C12H13N3O4S [P-1] was studied in r2SCAN+rVV10 shifted to the HSE06 gap, where its refractive index at 589 nm for light polarized at 4° to b equals 1.79, its refractive index n at 37° from [100] (λ = 589 nm) equals 1.87 and its refractive index at 589 nm at 37° to the c axis equals 2.12.